- CuAgTl$_{2}$Sn$_{4}$P$_{8}$ (C2): GGA-PBE (remark: doubtful: it includes the strain energy of another functional's geometry) mixing energy relative to CuTlSn$_{2}$P$_{4}$ and AgTlSn$_{2}$P$_{4}$ in the I-4 structure 3.743 meV atom⁻¹